With r2SCAN ΔSCF on r2SCAN+rVV10 geometries, we obtain for a surface Ti atom (bonded to 2 O and 3 N, and to O of the adsorbate; 1.2 Å below the adsorbate-free surface's top heavy atom; one of 2 alike) beside reacted O3 (split into O (on Ti) and O2 (on Ti)) on (111) face of TiN with a full O adlayer, one-third H-capped, occupying the positions of the missing next N layer (surface coverage 1.08 nm⁻²) (remark: its lab check passed, but had no case like this; an idealized termination; its calibration, in a metal, may not carry over; other products may be lower) a binding energy of the Ti 2p3/2 photoemission line (zero at the Fermi level, calibrated using one measured line) of 455.11 eV.
With PBEsol ΔSCF on r2SCAN+rVV10 geometries, we obtain for a Ti atom (in Cl3Ti; bonded to 3 Cl, and to 4 Si and 3 Co of the surface) of reacted TiCl4 (split into Cl3Ti (on Co and Si) and Cl (on Co and Si)) on pristine CoSi2(111) terminated by a complete Si–Co–Si triple layer (surface coverage 0.91 nm⁻²) (remark: its lab check passed, but had no case like this; its calibration, in a metal, may not carry over; other products may be lower; less sure for a transition metal in a compound) a binding energy of the Ti 2p3/2 photoemission line (zero at the Fermi level, calibrated using one measured line) of 454.74 eV.